Calculated properties

[HSE06+D3(BJ)] C14H16Cl2N2O6 (P-1), at 2 GPa (remark: doubtful): CBM effective mass = 6.52 m₀
[r2SCAN+D3(BJ)] C6H16B2Cl4N2 (P-1), ε_biax = +3% in the (001) plane: CBM effective mass = 1.10 m₀
[r2SCAN] K2GeCl6 (I4/m): CBM effective mass = 0.55 m₀
[r2SCAN+D3(BJ)] C4H12Ge (Pnma): CBM effective mass = 0.54 m₀
[PBEsol] Y2SeO6 (I-42m), at the lattice parameters of Y2SO6: CBM effective mass = 0.73 m₀
[TM] Ga3Mg3Si2SbO14 (P321): CBM effective mass = 0.35 m₀
[LDA] C16H11N3 (P-1), at 4 GPa: CBM effective mass = 3.64 m₀
[HSE06] alpha-silver gallium oxide, +1.6% uniaxial deformation along [0001], cell otherwise fixed: CBM effective mass = 0.34 m₀
[SG4] Na6AsPS8 (Pm), -1% [001] uniaxial strain (remark: doubtful): CBM effective mass = 1.96 m₀
[r2SCAN] InAsS2 (C2/m): CBM effective mass = 0.29 m₀
[r2SCAN+rVV10] PtS2Cl6 (P-1) (remark: doubtful): CBM effective mass = 0.82 m₀
[PBEsol+D3(BJ)] CaSrNaKI6 (R3): CBM effective mass = 0.31 m₀
[PBEsol] Ba2CaMgCd2Sb2As2 (Cm) (remark: doubtful: the gap is so narrow that the bands may be inverted): CBM effective mass = 0.40 m₀
[TASK] Rb2Li2ZrS4 (C222): CBM effective mass = 1.96 m₀
[r2SCAN] MoZn2O4 (C2/c), -1.2% [010] uniaxial strain (remark: doubtful): CBM effective mass = 0.53 m₀
[r2SCAN] Pb3GeSe4 (R-3m) (remark: doubtful): CBM effective mass = 0.15 m₀